{"compound": "Ca2AgSbO6", "space_group": "P21/m", "method": "HSE06 hybrid DFT", "calculated energy gap [eV]": 1.8}
{"compound": "LaAcPd2P2", "space_group": "P-3m1", "method": "r2SCAN meta-GGA", "calculated energy gap [eV]": 0.0}
{"compound": "InZnMg2", "space_group": "P4/mmm, no. 123", "method": "r2SCAN meta-GGA", "calculated energy gap [eV]": 0.0}
{"compound": "CaTi4Te8", "space_group": "R-3m", "method": "HSE06 hybrid DFT", "calculated energy gap [eV]": 0.0}